Calculated properties

crystal  symmetry  system  method  remark  result
zincblende GaP  F4̄3m, No. 216  N(P)–O(P) center, charge -1, C1 symmetry, local vibrational mode: the highest of 5  HSE06 at r2SCAN's lattice  the cell may be too small  harmonic wavenumber (64-site cell, one k-point) 542 cm-1
Pca2₁ HfO₂ with 6.25% Gd on cation sites, compensated by vacancies on 1.56% of O sites  -  ε = +3% (biaxial), (111) film, Hf₃₀Gd₂O₆₃ SQS supercell, uniform P reversal along the tetragonal-mediated path  HSE06 on r2SCAN+rVV10 geometries  not checked against measurements; the tetragonal structure is no minimum here, so the path may pass by others  switching barrier 35.6 meV per formula unit
a-InGaZnO (In:Ga:Zn = 1:1:4)  -  In atom (neighbours O at 2.04, 2.06, 2.08 and 2.08 Å; nearest metal Zn at 3.10 Å; 4.53 Å from the defect) at an O vacancy holding one H (charge 0; as H on metal; the missing O was bonded to 1 Ga and 2 Zn; nearest metals Ga at 1.9 Å, Zn at 2.0 Å, Zn at 2.3 Å, In at 2.8 Å and Zn at 3.5 Å)  r2SCAN meta-GGA  a learned potential made the glass; it may ionize in a larger cell; this form is never the stable one in HSE06  net s spin on the atom (in its PAW sphere) 0.002 electrons; net p spin on the atom (in its PAW sphere) -0.002 electrons; net d spin on the atom (in its PAW sphere) 0.000 electrons
amorphous Ga-Zn-O with Ga:Zn = 1:2  -  H atom (of a hydroxyl; nearest O at 0.974 and 1.98 Å; its O has Ga at 1.92 Å (which has 4 O), Zn at 2.12 Å (4 O), Zn at 2.34 Å (5 O)) at interstitial H (charge -1; as a hydroxyl; nearest metals Zn at 2.5 Å, Ga at 2.5 Å, Zn at 2.6 Å, Zn at 2.7 Å and Zn at 3.0 Å)  HSE06 on r2SCAN geometries  such values missed their lab check, which had only other elements; a learned potential made the glass; metals trap two of the electrons, and in HSE06 such forms are almost never as stable as charge +1; includes a lasting rearrangement of the glass  quadrupole coupling C_Q of ²H 0.269 MHz; field-gradient asymmetry η 0.05
RhAl  Pm3̄m, No. 221  diffusion of interstitial Ar, in a 1 bar argon atmosphere, treated as a dilute solid solution with no compound phases  RPBE + harmonic transition-state theory on rescaled r2SCAN geometries and vibrations  not checked against measurements; the small cell strains the interstitial, raising its energy; the small cell strains the saddle, raising its energy; a lower path may have been missed  log10 of the permeability in atoms/(m s) (100 °C) -160.5; log10 of the permeability in atoms/(m s) (400 °C) -82.1; log10 of the permeability in atoms/(m s) (800 °C) -45.7
wurtzite AlN  P63mc  Fe on Al's site, net spin 4 μB at charge +1 and 5 μB at charge 0  HISS  such barriers missed their lab check, and real ones can be far lower  classical capture barrier from the configuration-coordinate curves (hole capture at charge 0) 0.00 eV; Marcus capture barrier (hole capture at charge 0) 0.00 eV
otherwise H-passivated Ge(110) surface  -  reaction SnH3* + H* → SnH2* + H2(g) (elimination from an adsorbed fragment; the group's H leaves with the other site's H) at two bonded surface atoms (Ge-SnH3 and Ge-H), 1.36 nm² surface cell  transition-state theory on r2SCAN+rVV10  not checked against measurements  log10 of the rate constant of crossing the barrier in s⁻¹ (300 °C) 0.2; log10 of the rate constant of crossing the barrier in s⁻¹ (400 °C) 2.1; log10 of the rate constant of crossing the barrier in s⁻¹ (500 °C) 3.5
amorphous Ga-Zn-O with Ga:Zn = 1:1  -  O atom (bonded to 3 Ga; 3.05 Å from the defect) at an O vacancy holding one H (charge +1; as H on metal; the missing O was bonded to 3 Ga; nearest metals Ga at 1.9 Å, Ga at 2.4 Å, Ga at 2.8 Å, Zn at 2.9 Å and Zn at 3.4 Å)  r2SCAN meta-GGA  not checked against measurements; a learned potential made the glass; without the cell's charged background, about 0.2 eV higher per unit of positive charge; with the core hole its sign may differ  initial-state O 1s binding-energy shift (relative to its element's mean in the defect-free film) 0.03 eV; initial-state O 1s binding-energy shift (relative to the same atom without the defect) -0.35 eV
free-standing α-Al₂O₃ in the corundum structure (R3̄c, (011̄2) slab, thickness = 8 cation layers)  -  indices based on a 4.8 × 4.8 × 13.0 Å unit cell, Cl substituted for 1 O per 24 Å² on each face, 2 Cl per O removed  r2SCAN+rVV10  the same calculation in HSE06 missed its lab check; the k-mesh can miss a band edge  ionisation energy (from the bulk band edge, mean of both faces) 9.11 eV
hafnon (HfSiO₄)  -  Al(Si)–Si(Hf) center, charge 0, spin 1/2, about C1 symmetry, nucleus: Si with 6 O at 1.78 to 1.93 Å and 1 Si at 2.62 Å, part of the defect, 1.78 Å from the atom with the most spin  PBEsol on HSE06 geometries  a lower, rearranged state exists  net spin on the atom (in its Voronoi cell) -0.005 electrons
amorphous In-Ga-Zn oxide (In:Ga:Zn = 1:2:1)  -  O atom (neighbours Ga at 1.81 Å (which has 4 O), Zn at 1.83 Å (3 O), Zn at 1.96 Å (4 O); 2.87 Å from the defect) at an O vacancy (charge +2; the missing O was bonded to 1 In, 1 Ga and 1 Zn; nearest metals Zn at 2.4 Å, Ga at 2.8 Å, In at 2.9 Å, Ga at 3.1 Å and Ga at 3.2 Å), 1 eV broadening, energy scale calibrated to ZnO's measured peak  r2SCAN with a full core hole  not checked against measurements; a learned potential made the glass  peak cross-section of the O K-edge absorption (1st of 3 peaks) 1.27 Mb; peak cross-section of the O K-edge absorption (2nd of 3 peaks) 0.87 Mb; peak cross-section of the O K-edge absorption (3rd of 3 peaks) 0.38 Mb
amorphous In-Ga-Zn oxide (In:Ga:Zn = 1:3:2)  -  Ga atom (bonded to 5 O; 2.50 Å from the defect) at interstitial H (charge +1; as a hydroxyl; nearest metals Ga at 2.4 Å, Ga at 2.5 Å, Ga at 2.5 Å, Zn at 2.6 Å and In at 3.1 Å)  r2SCAN meta-GGA  not checked against measurements; a learned potential made the glass; without the cell's charged background, about 0.2 eV higher per unit of positive charge; with the core hole its sign may differ  initial-state Ga 1s binding-energy shift (relative to its element's mean in the defect-free film) 0.40 eV; initial-state Ga 1s binding-energy shift (relative to the same atom without the defect) 0.47 eV
gaseous SiOCl2  -  name: dichlorooxosilicon  binary-encounter-Bethe (BEB) theory on G0W0 levels//ωB97X-D3(BJ)  not checked against measurements  electron-impact ionization rate coefficient (Maxwellian electrons, kT = 2 eV) 1.2e-16 m³/s; electron-impact ionization rate coefficient (Maxwellian electrons, kT = 3 eV) 1.4e-15 m³/s; electron-impact ionization rate coefficient (Maxwellian electrons, kT = 5 eV) 1.1e-14 m³/s; electron-impact ionization rate coefficient (Maxwellian electrons, kT = 10 eV) 6.6e-14 m³/s
B-O bond-breaking reaction in wet etching of borosilicate glass (modeled as a B(OH)₂-OSi(OH)₃ cluster) by aqueous OH⁻  -  6 additional explicit water molecules, 1 M etchant, associative mechanism  PBE0-D3(BJ)/SMD//B3LYP-D4  this method missed its lab check; the change with temperature is unreliable  log10 of the Eyring rate per bond in s⁻¹ (80 °C, 1 mol/L of etchant) 6.6
cubic Sc2O3  Ia-3  Mn migration by the interstitial mechanism, path: the lowest for long-range travel, charge +3  r2SCAN meta-GGA  a rival form or path lies close; the supercell may bias an open shell's anisotropy; not checked against measurements  migration barrier at a hydrostatic volume change of -1.5% 1.031 eV; migration barrier at a hydrostatic volume change of +1.5% 0.851 eV; migration barrier at -2% biaxial strain in the (001) plane in the most favourable orientation 1.071 eV; migration barrier at +2% biaxial strain in the (001) plane in the most favourable orientation 0.586 eV; migration barrier at -1% strain under uniaxial stress along [110] in the most favourable orientation 0.951 eV; migration barrier at +1% strain under uniaxial stress along [110] in the most favourable orientation 0.797 eV
Hf_Si defect near the polar-face SiO₂/4H-SiC interface  -  2.5 Å into the amorphous SiO2 from interface 2, the C face, (000-1), of 4H-SiC against SiO2, at a site bonded to 1 C + 3 O  r2SCAN meta-GGA  one site in one model; shallow levels aren't counted; includes a wider rearrangement of the stack; its rebonding leaves an atom further out short of a bond  stable charge with the Fermi level at the VBM of 4H-SiC 1 e; stable charge with the Fermi level at the CBM of 4H-SiC -2 e
a-InGaZnO (In:Ga:Zn = 2:3:1)  -  O atom (bonded to 2 In and 1 Ga; 2.93 Å from the defect) at an O vacancy with one H 3.0 Å away (charge -1; as H on metal; the missing O was bonded to 2 Ga and 1 Zn; the metals nearest to the vacant site are Zn at 1.8 Å, In at 2.0 Å, In at 2.5 Å, Ga at 3.3 Å and Ga at 3.5 Å)  r2SCAN meta-GGA  such values missed their lab check; a learned potential made the glass; metals trap two of the electrons, and in HSE06 such forms are almost never as stable as charge +1; includes a lasting rearrangement of the glass  quadrupole coupling C_Q of ¹⁷O 4.50 MHz; field-gradient asymmetry η 0.52
gaseous GaEtCl  -  name: chloro(ethyl)gallium  G0W0@ωB97X-D3(BJ)//ωB97X-D3(BJ)  not checked against measurements  binding energy of occupied level 13 (counted from the highest, with levels of like energy grouped) 24.6 eV; binding energy of occupied level 14 (counted from the highest, with levels of like energy grouped) 26.4 eV; binding energy of occupied level 15 (counted from the highest, with levels of like energy grouped) 26.6 eV
β-Si₃N₄(0001) carrying 6.0 F nm⁻² and 6.0 NH nm⁻²  -  C atom (bonded to 3 H and O; one of 4 alike) of intact adsorbed Hf(OMe)4, coverage 0.67 × 10¹⁴ cm⁻²  PBEsol ΔSCF on r2SCAN+rVV10 geometries  not checked against measurements; at best metastable, as a reacted form is lower  core-level C 1s binding-energy shift (relative to C bonded to 3 H and O in gaseous Hf(OMe)4) -0.72 eV
V_O near the interface of m-ZrO₂ (001) over amorphous SiO₂  -  0.6 Å from interface 2 in a-SiO₂, coordinated by 1 Si and 1 Zr  HSE06 hybrid DFT  one site in one model  net spin moment (charge state +1) 1 μB; shortest distance across the vacancy, Si-Zr (charge state +1) 3.73 Å; largest Hirshfeld spin of one atom, on Si (charge state +1) 0.56 μB
Zn impurity at the bcc Mo Σ5 (310)[001] symmetric tilt GB  -  on Mo sites, solute coverage 3.19 atoms/nm²  r2SCAN + Landauer transport  this method missed its lab check on pure metals' clean boundaries; may not be converged  specific resistance added to the clean boundary's 0.264 fΩ m²; specific resistance 0.932 fΩ m²; mean electron reflection probability 53.4 %; Landauer conductance per area 0.5724 ×10¹⁵ S/m²
cubic Y2O3  Ia-3  interstitial H next to interstitial O, charge -1, C1 symmetry, atom: the defect's O, with 1 H, 4 Y and 6 O as neighbours  r2SCAN meta-GGA  -  on-site force constant (stiffest axis, with all other atoms held) 44.1 eV/Å²; on-site force constant (middle axis, with all other atoms held) 10.2 eV/Å²; on-site force constant (softest axis, with all other atoms held) 8.99 eV/Å²
aqueous-phase reaction of H₃PO₄, aided by H₃O⁺, with the silicon nitride model compound Si(NH₂)₃-NH₂ to break the Si–N bond  -  microsolvated by 3 additional H2O, c(preassociated etchant) = 1 mol/L, associative path  r2SCAN-D4/SMD//B3LYP-D4  this method missed its lab check  Gibbs energy of the third transition state relative to the separated reactants (Si-O forms, 25 °C) -90.0 kJ/mol; Gibbs energy of the fifth intermediate relative to the separated reactants (adduct, 25 °C) -190.9 kJ/mol
MoF₆ adsorbate on a tetragonal MoSi₂(112) slab with Si termination and a pre-existing H adlayer of 7.3 atoms nm⁻²  -  surface cell area 1.24 nm²  r2SCAN+rVV10//rev-vdW-DF2  the same calculation in rev-vdW-DF2 missed its lab check on clean surfaces; the layer rearranges into a higher form than its reference, and a lower one may exist; a ligand has nearly left the adsorbed molecule  adsorption energy (negative if bound) -2.78 eV; change in adsorption energy from the clean surface (positive if weaker) 0.37 eV